Simulation summary

At the DFT (r2SCAN) level, Ti2NbC2N (space group P-3m1) shows an energy of formation of -1.2 eV per atom.
At the DFT (r2SCAN) level, the (001) surface plane of rhenium aluminum germanide ReAlGe (space group P4/nmm) shows a surface energy of 1.6 J/m².
At the QSGW with the vertex level, Au2GaAlO4 (space group P-3m1) shows a band gap by QSGW with the vertex of 1.79 eV and a least direct gap by QSGW with the vertex of 3.37 eV.
At the DFT (r2SCAN) level, the tantalum cobalt silicide Ta4CoSi (space group I422) shows a calculated band gap of 0.0 eV.